Simulation summary

formula & system & method & remark & ⁶⁷Zn quadrupolar coupling constant C_Q [MHz] \\
\hline
low-density amorphous InGaZnO₄ (5.24 g/cm³) & Zn atom (bonded to 4 O; 2.80 Å from the defect) at interstitial H (charge +1; as a hydroxyl; nearest metals Zn at 2.4 Å, In at 2.6 Å, Zn at 2.6 Å, Zn at 2.8 Å and In at 2.9 Å) & HSE06 on r2SCAN geometries & such values missed their lab check; a learned potential made the glass & -23.0 \\